Calculated properties

Task: estimate the r²SCAN result for YPd2B2C in I4/mmm.
Answer: percent change of axes for 1 percent of volume (a) 0.34 and percent change of axes for 1 percent of volume (c) 0.32

Task: estimate the r²SCAN result for BaZn2P2 in I4/mmm.
Answer: percent change of axes for 1 percent of volume (a) 0.31 and percent change of axes for 1 percent of volume (c) 0.38

Q: What does r²SCAN+rVV10 give for orthorhombic AsO2 in Pnma?
A: The percent change of axes for 1 percent of volume (a) is 0.64, the percent change of axes for 1 percent of volume (b) is 0.03 and the percent change of axes for 1 percent of volume (c) is 0.32.

Task: estimate the r²SCAN result for tetragonal Y2Hf2O5S2 in I4/mmm.
Answer: percent change of axes for 1 percent of volume (a) 0.34 and percent change of axes for 1 percent of volume (c) 0.33